At the DFT (PBE) level, lanthanum indate (space group R-3c) (-2% uniaxial strain along [0001]) shows an E_strained − E_unstrained of 2.691 meV/atom and a uniaxial stress σ (positive in tension) of -3.050 GPa.
According to DFT (PBE), WMoO6 (space group P4mm) (-2% biaxial strain in the (001) plane) has an E_strained − E_unstrained of 12.86 meV/atom and an avg. in-plane stress (+ = tension) of -6.658 GPa.
According to DFT (PBEsol), ThCr2Si2-type LaCo2P2 (space group I4/mmm) (+3% biaxial strain in the (110) plane) (remark: doubtful) has an E_strained − E_unstrained of 17.09 meV/atom.
According to LAK, WO3 (space group Pm-3m) (+3% biaxial strain in the (001) plane) has an E_strained − E_unstrained of 47.38 meV/atom and an avg. in-plane stress (+ = tension) of 17.21 GPa.
At the SevenNet-l3i5+D3(BJ) (machine-learned potential) level, zinc-blende aluminum phosphide (space group F-43m) (+2.4% biaxial strain in the (110) plane, other dimensions held) shows an E_strained − E_unstrained of 15.20 meV/atom and an avg. in-plane stress (+ = tension) of 4.745 GPa.
According to PET-OMat-S (machine-learned potential), HfO2 (space group P42/nmc) (+1% biaxial strain in the (001) plane) has an E_strained − E_unstrained of 3.937 meV/atom and an avg. in-plane stress (+ = tension) of 5.536 GPa.
According to SevenNet-0 (machine-learned potential), tin disulfide (space group I4/m) (+1.5% uniaxial strain along [001], other dimensions held) has an E_strained − E_unstrained of 1.637 meV/atom and a uniaxial stress σ (positive in tension) of 1.210 GPa.
According to SevenNet-l3i5 (machine-learned potential), MgCdZn2O4 (space group P3m1) (+2.25% biaxial strain in the (11-20) plane, other dimensions held) has an E_strained − E_unstrained of 10.56 meV/atom and an avg. in-plane stress (+ = tension) of 5.391 GPa.
According to Buckingham (force field), rutile (titanium dioxide) (-3% biaxial strain in the (001) plane) has an E_strained − E_unstrained of 27.66 meV/atom and an avg. in-plane stress (+ = tension) of -15.24 GPa.
At the PET-OMat-S (machine-learned potential) level, δ′-niobium nitride (+1% biaxial strain in the (0001) plane) shows an E_strained − E_unstrained of 4.385 meV/atom and an avg. in-plane stress (+ = tension) of 6.320 GPa.
At the DFT (PBEsol) level, Mg2Zn2S3Se (space group P3m1) (+1.6% biaxial strain in the (0001) plane) shows an E_strained − E_unstrained of 3.693 meV/atom and an avg. in-plane stress (+ = tension) of 1.768 GPa.
According to SevenNet-l3i5 (machine-learned potential), Li3Cr2Zn3 (space group P4mm) (+1% biaxial strain in the (001) plane) (remark: doubtful: it relaxed to a cell whose proportions differ from the given one's by over 8%) has an E_strained − E_unstrained of 0.482 meV/atom and an avg. in-plane stress (+ = tension) of 0.489 GPa.
According to PET-OMat-S (machine-learned potential), Ge3Si3N8 (space group P-6) (+1.5% uniaxial strain along [1-100]) has an E_strained − E_unstrained of 2.062 meV/atom and a uniaxial stress σ (positive in tension) of 3.870 GPa.
According to PET-OMAD-S (machine-learned potential), ZrAgZnC2 (space group I-4m2) (-2.4% biaxial strain in the (001) plane, other dimensions held) has an E_strained − E_unstrained of 16.97 meV/atom and an avg. in-plane stress (+ = tension) of -6.550 GPa.
At the rev-vdW-DF2 level, GeBi3SbTe7 (space group P3m1) (-4.5% biaxial strain in the (0001) plane) shows an E_strained − E_unstrained of 30.07 meV/atom and an avg. in-plane stress (+ = tension) of -3.384 GPa.
According to PBE+D3(BJ), Sb2Se2Te (space group R3m) (+1% biaxial strain in the (0001) plane) has an E_strained − E_unstrained of 1.413 meV/atom and an avg. in-plane stress (+ = tension) of 0.823 GPa.
According to PET-OMAD-S (machine-learned potential), cubic perovskite SrNbO3 (space group Pm-3m) (+0.8% uniaxial strain along [111]) has an E_strained − E_unstrained of 0.381 meV/atom and a uniaxial stress σ (positive in tension) of 1.156 GPa.
According to DFT (PBEsol), In2AlP2Sb (space group Imm2) (+1% uniaxial strain along [001]) has an E_strained − E_unstrained of 0.456 meV/atom and a uniaxial stress σ (positive in tension) of 0.562 GPa.
At the PET-OMat-S (machine-learned potential) level, nickel tantalate (space group P-1) (-2% biaxial strain in the (001) plane) shows an E_strained − E_unstrained of 5.363 meV/atom and an avg. in-plane stress (+ = tension) of -3.371 GPa.
At the PET-MAD-S 1.6 (machine-learned potential) level, Pt3NiSi4 (space group Pm) (+1% biaxial strain in the (001) plane) shows an E_strained − E_unstrained of 2.191 meV/atom and an avg. in-plane stress (+ = tension) of 2.399 GPa.
At the SevenNet-l3i5 (machine-learned potential) level, SnPb2SiGe4 (space group Amm2) (+1.5% biaxial strain in the (010) plane) shows an E_strained − E_unstrained of 2.851 meV/atom and an avg. in-plane stress (+ = tension) of 1.040 GPa.
At the CHGNet 0.3.0 (machine-learned potential) level, ScAlN2 (space group C2/m) (+2% biaxial strain in the (001) plane) shows an E_strained − E_unstrained of 8.169 meV/atom and an avg. in-plane stress (+ = tension) of 6.297 GPa.
According to DFT-LDA, Zn2GaAl3O8 (space group Cm) (-4.5% biaxial strain in the (010) plane) has an E_strained − E_unstrained of 37.55 meV/atom and an avg. in-plane stress (+ = tension) of -12.99 GPa.
At the PBEsol+U level, tetragonal BTO (space group P4mm) (-1% biaxial strain in the (001) plane) shows an E_strained − E_unstrained of 2.654 meV/atom and an avg. in-plane stress (+ = tension) of -3.151 GPa.